Simulation summary

## monoclinic Mo4 Nb4 W3 (No. 12)
HISS results
computed energy gap: 0.00 eV

## Ta3In2Se6 (C2), neutral In vacancy, 33-atom cell
PBEsol results
density of electronic states g(E) within roughly 0.4 eV on either side of the Fermi level: 0.394 states/eV per atom

## orthorhombic Au1 In1 Sr1 (100) surface (No. 62), 3.8 Å thick film
HSE06 results
density of electronic states g(E) within roughly 0.2 eV on either side of the Fermi level: 0.692 states/eV per atom

## orthorhombic Ir5 Rh3 (No. 65), substitutional Ag on the Rh site (next to 10 Ir and 2 Rh), on 1 of 12 sublattice sites
PET-OMAD-S (machine-learned potential) results
ΔE$_{sub}$: 1.48 eV

## rhombohedral manganese(II) nitride (No. 167)
PBEsol results
volume per atom: 8.7 Å³ per atom

## K2NiF4-type Ba$_{2}$ZrO$_{4}$, substitutional Na on the Ba site, on 1 of 10 sublattice sites
r²SCANh results
computed largest energy gap near the Fermi level: 4.235 eV
computed highest occupied to lowest unoccupied eigenvalue gap: 0.000 eV
largest single-site spin moment (m$_{max}$): 0.084 μB

## hexagonal B6 Cr1 Hf2 (10$\bar{1}$0) surface (No. 191), 4.6 Å thick film
r2SCAN results
computed energy gap: 0.00 eV

## CdZn3Te4 (P-4m2), neutral Zn vacancy (site 1 of 2), 32-atom cell, from the pure elements
MACE-MPA-0 (machine-learned potential) results
formation energy: 1.63 eV

## rhombohedral C4 Ta3 Ti1 (11$\bar{2}$0) surface (No. 166), 7.8 Å thick film
HISS results
computed energy gap: 0.00 eV

## CrVO4-type InPO4 (Cmcm), Pb substituting for In, 1 in 8
r2SCAN results
lattice constant a: 5.356 Å
unit cell dimension b: 8.079 Å
lattice parameter c: 6.882 Å
average bond length at the dopant site (6 nearest neighbors): 2.337 Å
lattice volume change on a per-atom basis: 2.064 %

## orthorhombic Co1 Ge1 Ta1 (No. 62)
r2SCAN results
enthalpy of formation: -0.38 eV per atom

## trigonal Ge8 Si1 Sn3 (No. 156), substitutional As on the Si site, on 1 of 4 sublattice sites
MS1 results
remark: doubtful: the moment doesn't fit the electron count, so bands are partly filled on this k-mesh
M$_{tot}$ per cell: 0.657 μB
largest single-site spin moment (m$_{max}$): 0.058 μB

## tetragonal Co1 Fe6 Ni1 (No. 123)
r2SCAN results
volume per atom: 11.5 Å³ per atom

## cubic Br6 Rb2 Zr1 (111) surface (No. 225), 6.1 Å thick film
HSE06 results
computed minimum vertical band gap: 4.134 eV

## tetragonal Cu2 F8 Zr1 (101) surface (No. 97), 14.1 Å thick film
HSE06 results
IP: 10.46 eV

## monoclinic Au4 Pd3 Sc1 Ti1 (No. 8)
LDA results
density of electronic states g(E) within roughly 0.4 eV on either side of the Fermi level: 0.481 states/eV per atom
mixing enthalpy with respect to C2/m Sc$_{2}$Pd$_{3}$Au$_{4}$ and C2/m Ti$_{2}$Pd$_{3}$Au$_{4}$: 1.623 meV per atom

## rhombohedral F3 K3 O3 W1 (No. 146), neutral vacancy on the O sublattice, supercell of 30 atoms
DD-r²SCANH results
remark: doubtful
computed largest energy gap near the Fermi level: 4.704 eV
lab value: undoped F3 K3 O3 W1 (monoclinic, Cm): band gap = 4.3 eV (298 K)

## six-layer hexagonal barium ruthenate, substitutional Ca on the Ba site (site 2 of 2), on 1 of 6 sublattice sites
BEEF-vdW results
remark: doubtful: it includes the strain energy of another functional's geometry
ΔE$_{sub}$: 0.67 eV

## NbOBrI2 (C2)
MACE-MPA-0+D3(BJ) (machine-learned potential) results
Hill-averaged shear modulus G$_{H}$: 12.14 GPa
Young's modulus E in the Hill approximation: 29.61 GPa
polycrystalline Poisson's ratio ν (Hill average): 0.219

## tetragonal Cu1 Nb1 Ru1 (No. 107)
rev-vdW-DF2 results
density of electronic states g(E) within roughly 0.4 eV on either side of the Fermi level: 0.720 states/eV per atom

## monoclinic Ag1 Br1 H3 N1 (010) surface (No. 11), 11.8 Å thick film
PBEsol results
computed energy gap: 2.44 eV

## trigonal ordered Hf$_{0.25}$Zr$_{1.75}$N (No. 156)
r²SCAN+SOC results
density of electronic states g(E) within roughly 0.4 eV on either side of the Fermi level: 0.702 states/eV per atom

## aluminium chloride, substitutional Sn on the Al site in a sheet, on 1 of 8 sublattice sites
r2SCAN results
IP: 5.92 eV

## full-Heusler FeCo$_{2}$Ga, substitutional Ge on the Fe site, on 1 of 8 sublattice sites
r2SCAN results
lattice constant a: 5.678 Å
average bond length at the dopant site (8 nearest neighbors): 2.454 Å
lattice volume change on a per-atom basis: 0.374 %

## monoclinic As4 B1 Ga2 In1 (No. 8)
PBEsol results
Hill-averaged shear modulus G$_{H}$: 41.77 GPa
Young's modulus E in the Hill approximation: 105.5 GPa
polycrystalline Poisson's ratio ν (Hill average): 0.263
empirical Vickers hardness estimate: 6.308 GPa
isotropic aggregate V$_{P}$: 4.891 km s⁻¹
transverse acoustic velocity v$_{T}$ in polycrystalline form: 2.774 km s⁻¹

## orthorhombic ordered Cd$_{0.5}$Zn$_{0.5}$O (110) surface (No. 36), 9.1 Å thick film
HSE06 results
remark: doubtful: the cells may differ in a second way, such as a distortion that only some of them made, so their differences needn't come from the stated change
IP: 6.35 eV

## trigonal Pt1 S8 Se2 Sn4 (No. 156), substitutional As on the Se site (next to 3 Pt), on 1 of 6 sublattice sites
r²SCAN+D3(BJ) results
lattice constant a: 3.686 Å
lattice parameter c: 28.65 Å
average bond length at the dopant site (3 nearest neighbors): 2.443 Å
lattice volume change on a per-atom basis: -1.108 %

## Ca2Hf2Ge2O9Cl (P1), middle pair
MS0 results
remark: doubtful: it includes the strain energy of another functional's geometry
defect–defect interaction energy (negative if attractive): -2.658 eV

## hexagonal manganese disulfide (No. 186)
LDA results
remark: doubtful: it includes the strain energy of another functional's geometry
enthalpy of formation: -0.60 eV per atom
lab value: MnS2 (Pa-3): formation enthalpy = -53.5 kcal/mol (298 K)

## monoclinic Hf3 S2 Se6 Ti1 (No. 5), two-dimensional structure, 1 layer thick
HSE06+D3 results
computed minimum vertical band gap: 0.986 eV

## HgP2 (P63/mmc)
TM results
remark: doubtful: it includes the strain energy of another functional's geometry
enthalpy of formation: 0.04 eV per atom

## monoclinic Hf1 Se8 Ta2 Ti1 (No. 8), two-dimensional structure, 1 layer thick
HSE06+D3(BJ) results
electron work function: 5.01 eV